When orthorhombic PdPtCoMn (No. 47) is calculated with revPBE, the net magnetization is 1.42 μ_B/atom. When CoNiGeSi (P4mm) (on the lattice of PtNiGeSi) is calculated with rSCAN, the net magnetization is 0.23 μ_B/atom. We ran DFT-PBE on V6W6Fe (R-3m) and found that its net magnetization is 0.00 μ_B/atom. We ran DFT-PBE on rhombohedral FeAu (No. 166) and found that its net magnetization is 1.45 μ_B/atom.